Computed values

## In0.25Al0.1875Ga0.5625As0.25Sb0.75/GaAs0.1875Sb0.8125 on InAs(001)
HSE06 + spin-orbit coupling results
conduction band lineup (GaAs0.1875Sb0.8125 measured from In0.25Al0.1875Ga0.5625As0.25Sb0.75): -0.110 eV
valence band lineup (In0.25Al0.1875Ga0.5625As0.25Sb0.75 measured from GaAs0.1875Sb0.8125): -0.112 eV
calculated Eg(In0.25Al0.1875Ga0.5625As0.25Sb0.75): 0.643 eV
calculated Eg(GaAs0.1875Sb0.8125): 0.422 eV

## BaTiO3/SrHfO3 interface, strained to KNbO3 (001)
a dielectric-dependent hybrid + spin-orbit coupling results
remark: this method failed a lab check: barrier for electrons
conduction band lineup (SrHfO3 measured from BaTiO3): 2.38 eV

## Si0.875Ge0.125/Si0.75Ge0.25 on Si0.75Ge0.25(001)
HSE06 + spin-orbit coupling results
conduction band lineup (Si0.75Ge0.25 measured from Si0.875Ge0.125): 0.103 eV
valence band lineup (Si0.875Ge0.125 measured from Si0.75Ge0.25): -0.0800 eV
calculated Eg(Si0.875Ge0.125): 0.997 eV
calculated Eg(Si0.75Ge0.25): 1.02 eV

## Zn0.4375Cd0.5625Se/Zn0.125Cd0.0625Mg0.8125S0.875Se0.125 interface, strained to InP (001)
HSE06 + spin-orbit coupling results
conduction band lineup (Zn0.125Cd0.0625Mg0.8125S0.875Se0.125 measured from Zn0.4375Cd0.5625Se): 1.00 eV
valence band lineup (Zn0.4375Cd0.5625Se measured from Zn0.125Cd0.0625Mg0.8125S0.875Se0.125): 0.933 eV
calculated Eg(Zn0.4375Cd0.5625Se): 1.68 eV
calculated Eg(Zn0.125Cd0.0625Mg0.8125S0.875Se0.125): 3.62 eV